DFT results

Q: What does HSE06 give for Bi incorporated on the Y sublattice in cubic O3Y2 [Ia-3] (Y sublattice position coordinated by 6 O atoms, mean separation 2.28 Å, total spin magnetization 1 μB (charge state -1), 0 μB (charge state -2), metastable state of the -2 defect) (remark: one charge is never the lowest (negative U))?
A: The configuration-coordinate difference ΔQ between the q = -1 and q = -2 equilibrium geometries is 6.68 amu^½ Å and the largest atom displacement on changing charge state, -1/-2 is 0.43 Å.

Task: estimate the r2SCAN result for a defect pair of an In vacancy and an O vacancy in c-In2O3 (In site with O coordination number 6 and average bond distance 2.19 Å, supercell moment 2 μB for charge +3, 1 μB for charge +2) (remark: the same atoms are lower as another defect; one charge would lose its carrier to a band).
Answer: configuration-coordinate difference ΔQ between the q = +3 and q = +2 equilibrium geometries 2.17 amu^½ Å and largest atom displacement on changing charge state, +3/+2 0.11 Å